First-principles data

When trigonal CrMoN₂ [P3m1] (periodic 4/4 multilayer) is calculated with DFT (LDA), the volume per atom is 8.7 Å3/atom.
We ran MACE-MPA-0 (machine-learned potential) on rhombohedral HfS₄Se₄Sn₃ [R3m] (periodic 1/1 multilayer) and found that its isotropic shear modulus μ (Hill approximation) is 20.26 GPa, its Young's modulus E in the Hill approximation is 50.06 GPa, its ω_max(Γ) of the simulation cell is 297.6 cm-1, its Poisson's ratio (Voigt–Reuss–Hill average) is 0.235, its longitudinal wave velocity of the polycrystalline aggregate is 3.348 km/s and its polycrystalline shear wave velocity is 1.969 km/s.
In the lab, PbS (Fm-3m) shows an electron mass of 0.1 m_e. When B1 PbS is calculated with rev-vdW-DF2, the CBM effective mass is 0.15 m₀.
We ran WC on tetragonal AgAuCuIn [P4/mmm] (periodic 2/2 multilayer) and found that its volume per atom is 16.7 Å3/atom.